We ran r2SCAN on hexagonal W2N (0001) (P63/mmc, hexagonal) and found that its surface energy per unit area is 2.47 J/m².
We ran r2SCAN on triclinic BaCa(O2)2 (P-1, triclinic) and found that its bulk modulus B is 82 GPa.